Simulation summary

RPBE on rescaled r²SCAN geometries run on iridium (space group Fm-3m), free-standing [111] NW (diameter 0.81 nm), longitudinal transport at 300 K, 24 atoms per period (remark: not checked against measurements; functionals differ widely on its moments; the k-mesh may miscount a channel; very sensitive to the Fermi level) finished: ballistic conductance G_b = 2.68 G₀, conductance per unit cross-section in the ballistic limit = 0.397 ×10¹⁵ S/m², Sharvin conductance per unit area relative to the bulk value = 0.212, CRTA conductivity divided by the bulk value at identical τ = 0.0309, fraction of the ballistic conductance carried by the more conductive spin channel = 50 %
RPBE on rescaled r²SCAN geometries run on ruthenium (space group P63/mmc), free-standing [10-10] NW (diameter 0.94 nm), longitudinal transport at 300 K, 24 atoms per period (remark: not checked against measurements; functionals differ widely on its moments) finished: ballistic conductance G_b = 7.16 G₀, conductance per unit cross-section in the ballistic limit = 0.785 ×10¹⁵ S/m², Sharvin conductance per unit area relative to the bulk value = 0.567, CRTA conductivity divided by the bulk value at identical τ = 0.177, majority-spin fraction of the ballistic conductance = 50 %
PBEsol on rescaled r²SCAN geometries run on IrAl (space group Pm-3m), free-standing 0.81 nm diameter [111] nanowire, 20 atoms per repeat, as Al10Ir10, 300 K, current along the wire (remark: not checked against measurements) finished: ballistic conductance G_b = 3.63 G₀, conductance per unit cross-section in the ballistic limit = 0.545 ×10¹⁵ S/m², Sharvin conductance per unit area relative to the bulk value = 1.68, CRTA conductivity divided by the bulk value at identical τ = 0.591
PBEsol + non-self-consistent spin-orbit coupling on rescaled r²SCAN geometries run on niobium (space group Im-3m), free-standing [110] NW (diameter 0.63 nm), longitudinal transport at 300 K, 8 atoms per period (remark: not checked against measurements; very sensitive to the Fermi level) finished: ballistic conductance G_b = 2.95 G₀, conductance per unit cross-section in the ballistic limit = 0.750 ×10¹⁵ S/m², Sharvin conductance per unit area relative to the bulk value = 0.392, CRTA conductivity divided by the bulk value at identical τ = 0.237